Computed values

amorphous InGaO_x (In/Ga = 2/1), 12 O atoms (those within 4 Å of the defect) at interstitial H (charge -1; as H on metal; nearest metals In at 1.8 Å, In at 2.0 Å, Ga at 2.7 Å, In at 3.5 Å and In at 3.6 Å); DFT-r2SCAN (remark: not checked against measurements; a learned potential made the glass; usually not the lowest form at this charge; includes a lasting rearrangement of the glass; without the cell's charged background, about 0.2 eV higher per unit of positive charge); mean initial-state O 1s core-level shift (CLS) in binding energy vs. the same atoms without the defect: -0.08 eV
amorphous GaZnO_x (Ga/Zn = 2/1), 11 non-hydroxyl O atoms (those within 4 Å of the defect) at interstitial H (charge +1; as a hydroxyl; nearest metals Ga at 2.4 Å, Zn at 2.5 Å, Ga at 2.5 Å, Ga at 2.6 Å and Zn at 3.3 Å); DFT-r2SCAN (remark: not checked against measurements; a learned potential made the glass; without the cell's charged background, about 0.2 eV higher per unit of positive charge); mean initial-state O 1s core-level shift (CLS) in binding energy vs. the same atoms without the defect: 0.20 eV
amorphous In-Ga-Zn-O (In:Ga:Zn = 1:1:2), 9 O atoms (those within 4 Å of the defect) at an O vacancy (charge +2; the missing O was bonded to 1 In and 2 Zn; nearest metals Zn at 2.0 Å, Zn at 2.4 Å, In at 2.7 Å, Ga at 3.1 Å and Ga at 3.5 Å); DFT-r2SCAN (remark: not checked against measurements; a learned potential made the glass; without the cell's charged background, about 0.2 eV higher per unit of positive charge); mean initial-state O 1s core-level shift (CLS) in binding energy vs. the same atoms without the defect: 0.13 eV
amorphous InGaO_x (In/Ga = 1/1), 14 O atoms (those within 4 Å of the defect) at an O vacancy (charge +2; the missing O was bonded to 2 In and 2 Ga; nearest metals Ga at 2.0 Å, Ga at 2.1 Å, In at 2.4 Å, In at 2.5 Å and Ga at 3.2 Å); DFT-r2SCAN (remark: not checked against measurements; a learned potential made the glass; without the cell's charged background, about 0.2 eV higher per unit of positive charge); mean initial-state O 1s core-level shift (CLS) in binding energy vs. the same atoms without the defect: 0.23 eV
amorphous In-Ga-Zn-O (In:Ga:Zn = 3:2:1), 15 O atoms (those within 4 Å of the defect) at an O vacancy holding two H (charge 0; as two H on metals; the missing O was bonded to 2 In and 2 Ga; nearest metals Ga at 1.6 Å, Ga at 1.9 Å, In at 2.9 Å, In at 3.4 Å and In at 3.5 Å); DFT-r2SCAN (remark: not checked against measurements; a learned potential made the glass; includes a lasting rearrangement of the glass); mean initial-state O 1s core-level shift (CLS) in binding energy vs. the same atoms without the defect: 0.36 eV
amorphous In-Ga-Zn oxide (In:Ga:Zn = 3:1:2), 12 O atoms (those within 4 Å of the defect) at an O vacancy (charge +2; the missing O was bonded to 1 In, 1 Ga and 1 Zn; nearest metals Zn at 1.8 Å, Ga at 2.0 Å, In at 2.6 Å, In at 3.3 Å and In at 3.4 Å); DFT-r2SCAN (remark: not checked against measurements; a learned potential made the glass; the structure isn't a minimum in HSE06; without the cell's charged background, about 0.2 eV higher per unit of positive charge); mean initial-state O 1s core-level shift (CLS) in binding energy vs. the same atoms without the defect: 0.11 eV
amorphous In-Zn oxide (In:Zn = 1:5), 11 O atoms (those within 4 Å of the defect) at an O vacancy (charge 0; the missing O was bonded to 2 In and 2 Zn; nearest metals In at 1.2 Å, Zn at 2.0 Å, In at 2.5 Å, Zn at 2.7 Å and Zn at 3.6 Å); DFT-r2SCAN (remark: not checked against measurements; a learned potential made the glass); mean initial-state O 1s core-level shift (CLS) in binding energy vs. the same atoms without the defect: 0.00 eV
amorphous GaZnO_x (Ga/Zn = 1/5), 11 non-hydroxyl O atoms (those within 4 Å of the defect) at interstitial H (charge +1; as a hydroxyl; nearest metals Zn at 2.3 Å, Zn at 2.3 Å, Zn at 2.5 Å, Zn at 2.6 Å and Zn at 2.6 Å); DFT-r2SCAN (remark: not checked against measurements; a learned potential made the glass; without the cell's charged background, about 0.2 eV higher per unit of positive charge); mean initial-state O 1s core-level shift (CLS) in binding energy vs. the same atoms without the defect: 0.12 eV
amorphous In-Ga-Zn-O (In:Ga:Zn = 2:1:3), 13 non-hydroxyl O atoms (those within 4 Å of the defect) at interstitial H (charge -1; as a hydroxyl; nearest metals Zn at 2.5 Å, Ga at 2.7 Å, Zn at 2.7 Å, In at 2.9 Å and In at 2.9 Å); DFT-r2SCAN (remark: not checked against measurements; a learned potential made the glass; it may ionize in a larger cell; metals trap two of the electrons, and in HSE06 such forms are almost never as stable as charge +1; includes a lasting rearrangement of the glass; without the cell's charged background, about 0.2 eV higher per unit of positive charge); mean initial-state O 1s core-level shift (CLS) in binding energy vs. the same atoms without the defect: -0.16 eV
amorphous InGaO_x (In/Ga = 1/2), 11 non-hydroxyl O atoms (those within 4 Å of the defect) at interstitial H (charge -1; as a hydroxyl; nearest metals Ga at 2.3 Å, Ga at 2.4 Å, Ga at 2.6 Å, Ga at 3.0 Å and In at 3.3 Å); DFT-r2SCAN (remark: not checked against measurements; a learned potential made the glass; metals trap two of the electrons, and in HSE06 such forms are almost never as stable as charge +1; without the cell's charged background, about 0.2 eV higher per unit of positive charge); mean initial-state O 1s core-level shift (CLS) in binding energy vs. the same atoms without the defect: -0.06 eV
amorphous In-Ga-Zn-O (In:Ga:Zn = 2:3:1), 12 O atoms (those within 4 Å of the defect) at interstitial H (charge -1; as H on metal; nearest metals Ga at 1.7 Å, In at 2.2 Å, Ga at 2.8 Å, Zn at 2.9 Å and In at 3.0 Å); DFT-r2SCAN (remark: not checked against measurements; a learned potential made the glass; usually not the lowest form at this charge; includes a lasting rearrangement of the glass; without the cell's charged background, about 0.2 eV higher per unit of positive charge); mean initial-state O 1s core-level shift (CLS) in binding energy vs. the same atoms without the defect: 0.08 eV
amorphous Ga2O3 (a-Ga2O3), 14 O atoms (those within 4 Å of the defect) at an O vacancy holding one H (charge +1; as H on metal; the missing O was bonded to 3 Ga; nearest metals Ga at 1.7 Å, Ga at 1.9 Å, Ga at 2.3 Å, Ga at 3.0 Å and Ga at 3.7 Å); DFT-r2SCAN (remark: not checked against measurements; a learned potential made the glass; without the cell's charged background, about 0.2 eV higher per unit of positive charge); mean initial-state O 1s core-level shift (CLS) in binding energy vs. the same atoms without the defect: 0.23 eV
amorphous InGaO_x (In/Ga = 1/5), 14 O atoms (those within 4 Å of the defect) at an O vacancy (charge +2; the missing O was bonded to 1 In and 2 Ga; nearest metals Ga at 2.5 Å, In at 2.7 Å, In at 3.4 Å, Ga at 3.6 Å and Ga at 3.7 Å); DFT-r2SCAN (remark: not checked against measurements; a learned potential made the glass; includes a lasting rearrangement of the glass; without the cell's charged background, about 0.2 eV higher per unit of positive charge); mean initial-state O 1s core-level shift (CLS) in binding energy vs. the same atoms without the defect: -0.21 eV
amorphous Al2O3 on amorphous InGa3Zn2O8, model's 10 O atoms bonded to four Al in the amorphous Al2O3 in a stack; PBEsol on HSE06 geometries (remark: atoms' shifts narrowly missed their lab check; one small model of the interface); mean initial-state ΔBE(O 1s) relative to the a-Al2O3 interior average: 0.47 eV; lowest value of the initial-state O 1s core-level shift (CLS) with the mean line inside the a-Al2O3 layer taken as zero: -0.09 eV; maximum initial-state O 1s binding energy minus the corresponding average inside the amorphous Al2O3: 1.19 eV
amorphous In-Ga-Zn-O (In:Ga:Zn = 1:1:4), 13 non-hydroxyl O atoms (those within 4 Å of the defect) at interstitial H (charge -1; as a hydroxyl; nearest metals Zn at 2.5 Å, Zn at 2.5 Å, Zn at 2.5 Å, Zn at 2.8 Å and Ga at 3.2 Å); DFT-r2SCAN (remark: not checked against measurements; a learned potential made the glass; it may ionize in a larger cell; metals trap two of the electrons, and in HSE06 such forms are almost never as stable as charge +1; without the cell's charged background, about 0.2 eV higher per unit of positive charge); mean initial-state O 1s core-level shift (CLS) in binding energy vs. the same atoms without the defect: 0.02 eV
amorphous In-Ga-Zn oxide (In:Ga:Zn = 1:3:6), 14 non-hydroxyl O atoms (those within 4 Å of the defect) at two interstitial H from a split H2 (charge 0; as one H on metal and a hydroxyl; the metals nearest to either H are Zn at 1.7 Å, Zn at 1.8 Å, Ga at 2.3 Å, Zn at 2.5 Å and In at 2.7 Å); DFT-r2SCAN (remark: not checked against measurements; a learned potential made the glass); mean initial-state O 1s core-level shift (CLS) in binding energy vs. the same atoms without the defect: 0.08 eV